- reaction Ru(CH3)Cp(CO)2(g) + 3 N2H4(g) → Ru(s) + 6 HCN(g) + 2 CO(g) + 7 H2(g): ωB97M(2) with measured sublimation enthalpies (remark: the same calculation in ωB97M-V missed its lab check) reaction enthalpy at 298 K 5.62 eV
- reaction Mo((CH3)3CN)2Cl2(g) + 1/2 N2H4(g) → Mo(s) + 2 CH3C(CH2)CH3(g) + H2(g) + 3/2 N2(g) + 2 HCl(g): CCSD(T) with measured sublimation enthalpies reaction enthalpy at 298 K 0.95 eV
- reaction Rh(C2H4)2(acac)(g) + 43/4 O2(g) → Rh(s) + 7 CO2(g) + 2 CO(g) + 15/2 H2O(g), acac: acetylacetonate: ωB97M(2) with measured sublimation enthalpies (remark: the same calculation in ωB97M-V missed its lab check) reaction enthalpy at 298 K -45.94 eV
- the reaction Ir(C2H4)2Cp(g) + 6 chd(g) → Ir(s) + 7 C6H6(g) + 7/2 H2(g) + 3 CH4(g), chd: 1,3-cyclohexadiene: CCSD(T) with measured sublimation enthalpies reaction enthalpy at 298 K -4.98 eV